DFT results

Compound & Case & Theory & Remark & Result \\
\hline
bare Ru(0001) & reaction Ru(PhEt)(Et-chd) → Ru(PhEt)* + Et-chd* (Ru(PhEt)(Et-chd) = (1-ethyl-1,4-cyclohexadiene)(ethylbenzene)ruthenium) at a full inhibitor layer of trimethoxy(propyl)silane (bound by Si(nPr)(OMe)3 → SiC6H15O3* + ½ H2; 1.9 per nm²), less one molecule per cell,, 1.57 nm² cell & rev-vdW-DF2//r2SCAN+rVV10 & not checked against measurements & reaction energy (from the separated reactants to the adsorbed products) -2.31 eV \\
surface reaction NH₃* + F* ⟶ NH₂* + HF* on the Mo(321) slab & - & rev-vdW-DF2 & not checked against measurements & reaction energy (each species adsorbed separately) 0.83 eV \\